Calculated properties

- rhombohedral Zn₃Au₃Ti(10-11) surface [No. 148], 11.0 Å thick film: GGA-PBEsol surface formation energy 0.94 J/m^2
- In2PAs [Pca21], (110) surface, 10.3 Å film: r2SCAN+rVV10 surface formation energy 0.88 J/m^2
- RuRh3 [I4/mmm], (100) surface, 5.7 Å film: r2SCAN+rVV10 (remark: doubtful: it includes the strain energy of another functional's geometry) surface formation energy 3.13 J/m^2
- hexagonal Au₃Pt(11-20) surface [No. 187], 8.4 Å thick film: EAM (force field) surface formation energy 0.72 J/m^2
- tetragonal FeMnCaSi₂(100) surface [No. 119], 5.8 Å thick film: BLYP (remark: doubtful: it includes the strain energy of another functional's geometry) surface formation energy 1.34 J/m^2
- orthorhombic InCa₃N₃(001) surface [No. 63], 12.5 Å thick film: r²SCAN surface formation energy 0.68 J/m^2
- InGa2BAs4 [Cm], (010) surface, 5.9 Å film: GGA-PBEsol surface formation energy 0.60 J/m^2
- rhombohedral Zr₃NO(0001) surface [No. 148], 15.6 Å thick film: GGA-PBEsol surface formation energy 1.81 J/m^2